We ran DFT-HSE06 on HgZnO$_{2}$ in No. 15 and found that its calculated smallest direct gap is 2.65 eV.